Calculations on Lu₄B₂O₉ (P2₁/m, #11) with r²SCAN yield a high-frequency dielectric constant ε∞ (r2SCAN) of 3.48.
With r2SCAN with spin-orbit coupling, we obtain for YAlO3 (Pnma) a r2SCAN VBM valley splitting of 0.000 meV.
With PBE, we obtain for La₃O₂S₂ (R-3m, #166) a B0 of 89 GPa.
Calculations on Fe₂S₃ (Cmc2₁, #36) with r²SCAN yield a net magnetic moment μ of 0.00 μB per atom.
Calculations on Bi₂Ir (Pnnm, #58) with PBEsol yield a formation enthalpy of 0.01 eV per atom.
With r²SCAN, we obtain for CoSbTe (P2₁3, #198) a V/N of 20.3 Å³ per atom.
Calculations on Mn₇Cs₂As₄Te₂ (Pmm2, #25) (transition: Curie) with PBE force theorem yield a θCW (magnetic force theorem) of -2204 K.
With HSE06, we obtain for double perovskite Sr2AlTaO6 (Fm-3m) a net magnetic moment μ of 0.00 μB per atom.
Calculations on TaPO₂N₂ (Cc, #9) with r2SCAN+rVV10 yield a V/N of 9.2 Å³ per atom.
Calculations on CoF₄ (I4₁md, #109) with HSE06 yield a formation enthalpy of -1.62 eV per atom.
With DD-r2SCANH with spin-orbit coupling, we obtain for SnO (Pmn2₁, #31) a computed energy band gap of 2.42 eV. In experiments on SnO (P4/nmm), the band gap is 0.7 eV.
Calculations on FeCsO₂ (P6₃mc, #186) (element: Fe) with PBEsol+U+V (U and V by linear response) yield a largest magnetic moment on any atom calculated with PBEsol+U+V of 3.58 μB.